Calculated properties

When epsilon-Cu3Sn in Pmmn (under biaxial strain of +1.6% in the (001) plane, other dimensions fixed) is calculated with SevenNet-l3i5 (machine-learned potential), the ΔE vs. the undeformed cell is 5.352 meV per atom and the average in-plane stress (σxx + σyy)/2 (tensile > 0) is 3.567 GPa.
We ran r2SCAN on Ag2S5Sr2Th in C2/m and found that its lowest q = 0 optical phonon frequency ν_opt (minus sign if imaginary) is 34.86 1/cm.